compound	symmetry	system	theory	HSE06-calculated scattering efficiency S of the strongest Raman band in the 150–450 cm⁻¹ region [10⁻⁹ per cm and steradian]	HSE06 differential Raman cross section per unit volume summed over all non-LO lines between 150 and 450 cm⁻¹ [10⁻⁹ per cm and steradian]	integrated intensity of the strongest Raman peak between 150 and 450 cm⁻¹ relative to the whole spectrum (HSE06) [%]	maximum phonon frequency ω_max at Γ (HSE06, no NAC) [cm-1]
CuCdGaS3	C2221	window: 150 450	HSE	625.7	2416.8	24	355